When Ba2 Ca4 O8 Ti1 [#139] is calculated with PBEsol, the m$_e$* is 0.98 m₀. When alpha-tetrathiafulvalene (C$_6$H$_4$S$_4$) [#14] is calculated with rVV10 (remark: doubtful), the m$_e$* is 1.48 m₀. We ran LAK on Be3 Cd1 S3 Se1 [#38] and found that its m$_e$* is 0.42 m₀. When SO3 [P21/c] is calculated with r2SCAN+D3(BJ), the m$_e$* is 0.79 m₀. We ran PBEsol on Zn2HgS3 [P1] and found that its m$_e$* is 0.18 m₀. When Li2CsICl2 [I-42m] is calculated with rMS-RPBEl, the m$_e$* is 0.44 m₀. When Br2 Cl4 Se1 Tl2 [#139] (+3% (001) biaxial strain) is calculated with LDA, the m$_e$* is 0.54 m₀. When Al5 In1 Sb6 [#6] (-1% (001) biaxial strain) is calculated with LDA (remark: doubtful: the result may have an error that comes from the set-up or the analysis), the m$_e$* is 0.15 m₀. When K1 Rb1 S1 [#62] is calculated with r2SCAN, the m$_e$* is 0.32 m₀. When C14H8Hg2I4S6 [P-1] (+1.5% biaxial strain in the (001) plane) is calculated with rVV10, the m$_e$* is 2.00 m₀. We ran r2SCAN on Cs3 Nb1 Se2 Te2 [#42] and found that its m$_e$* is 1.03 m₀. When C$_7$H$_{11}$NO$_4$ [#4] (P = 4 GPa) is calculated with HSE06+D3(BJ) (remark: doubtful), the m$_e$* is 3.61 m₀.